{"formula": "sinoite (disilicon dinitride oxide)", "case": "nitrogen vacancy defect, ground-state configuration in each charge state", "xc": "DD-r²SCAN", "remark": "not checked against measurements", "algebraically smallest eigenvalue of Pij, the elastic dipole tensor, in the -1 charge state with EF at the valence-band edge (positive if the crystal expands) [eV]": -14.7, "elastic dipole tensor, middle principal component, q = -1, EF at VBM, positive if the defect expands the lattice [eV]": 3.6, "maximum eigenvalue of the elastic dipole tensor Pij for q = -1 and EF = E_VBM (positive = expansive) [eV]": 8.8}
{"formula": "wurtzite GaN", "sg": "P63mc", "case": "interstitial Co, in its lowest form at each charge", "xc": "DD-r²SCAN", "remark": "not checked against measurements", "algebraically smallest eigenvalue of Pij, the elastic dipole tensor, in the +2 charge state with EF at the valence-band edge (positive if the crystal expands) [eV]": 8.6, "elastic dipole tensor, middle principal component, q = +2, EF at VBM, positive if the defect expands the lattice [eV]": 17.6, "maximum eigenvalue of the elastic dipole tensor Pij for q = +2 and EF = E_VBM (positive = expansive) [eV]": 17.6}
{"formula": "monoclinic ZrO2", "sg": "P21/c", "case": "Cl on O's site next to N on O's site, in its lowest form at each charge", "xc": "DFT-HSE06", "remark": "not checked against measurements", "lowest principal value of the force dipole tensor at defect charge q = 0 (positive when it dilates the crystal) [eV]": 0.5, "middle principal value of the elastic dipole tensor Pij at q = 0 (positive = expands the crystal) [eV]": 7.9, "maximum eigenvalue of the elastic dipole tensor Pij for q = 0 (positive = expansive) [eV]": 23.4}
{"formula": "zinc-blende SiGe", "sg": "F-43m", "case": "Rh on Si's site, an ordered alloy, in its lowest form at each charge", "xc": "DFT-r2SCAN", "remark": "the same atoms are lower as another defect; the spin is unsure; not checked against measurements", "algebraically smallest eigenvalue of Pij, the elastic dipole tensor, in the -1 charge state with EF at the valence-band edge (positive if the crystal expands) [eV]": -7.0, "elastic dipole tensor, middle principal component, q = -1, EF at VBM, positive if the defect expands the lattice [eV]": -5.7, "maximum eigenvalue of the elastic dipole tensor Pij for q = -1 and EF = E_VBM (positive = expansive) [eV]": 9.8}